## TiMo2Si3Ge3 (C2)
DFT-LDA results
density of states within about 0.2 eV of the Fermi level: 0.401 states/eV per atom

## Ti3RuZn2 intermetallic (P4/mmm), uniaxial [001] strain of +1%
HSE06 hybrid DFT results
density of states within about 0.2 eV of the Fermi level: 0.214 states/eV per atom

## CrAu3 intermetallic (I4/mmm)
mBEEF results
density of states within about 0.2 eV of the Fermi level: 0.349 states/eV per atom
spin polarisation near the Fermi level: 13.09 %
largest spin moment on one atom: 3.915 μB

## TiNi4Au intermetallic (F-43m)
optB88-vdW results
density of states within about 0.2 eV of the Fermi level: 0.678 states/eV per atom

## Zr2TiMoN4 (zirconium titanium molybdenum nitride) (P2/m), (100) biaxial strain, ε = -1.5%
DFT (PBEsol) results
density of states within about 0.2 eV of the Fermi level: 0.347 states/eV per atom
energy relative to the unstrained cell: 7.181 meV/atom
mean in-plane stress, positive in tension: -7.120 GPa

## Mg4CuS5 (Immm)
r2SCAN meta-GGA results
density of states within about 0.2 eV of the Fermi level: 0.369 states/eV per atom

## MgAuP (magnesium gold phosphide) (P63/mmc)
HSE06 hybrid DFT results
density of states within about 0.2 eV of the Fermi level: 0.085 states/eV per atom

## Ni2AuSn4 (R-3m)
TASK results
density of states within about 0.2 eV of the Fermi level: 0.332 states/eV per atom

## SrCuSi (strontium copper silicide) (P63/mmc)
r2SCAN meta-GGA results
density of states within about 0.2 eV of the Fermi level: 0.641 states/eV per atom

## ordered Si2.5Ge1.5C (R3m), applied [11-20]–[1-100] shear of +2.25%
SOGGA results
density of states within about 0.2 eV of the Fermi level: 0.141 states/eV per atom

## Co2PtPdSi2 (cobalt platinum palladium silicide) (P-4m2)
DFT-LDA results
density of states within about 0.2 eV of the Fermi level: 0.555 states/eV per atom

## AgNiIn2 intermetallic (P3m1), at a pressure of 16 GPa
r2SCAN meta-GGA results
remark: doubtful: the k-mesh, or the interpolation on it, may be too coarse
density of states within about 0.2 eV of the Fermi level: 0.417 states/eV per atom
mean Fermi velocity: 6.674 10⁵ m/s